Computed values

According to DFT (r2SCAN), a Ga atom (bonded to 4 O at 1.84 to 1.86 Å) in amorphous phase of In-Ga-Zn-O with 1:3:2 cation stoichiometry (melt-quench model no. 5, without defects) (remark: such values missed their lab check; a learned potential made the glass) has a ⁷¹Ga quadrupolar coupling constant C_Q of -10.5 MHz and an electric field gradient asymmetry parameter of 0.64.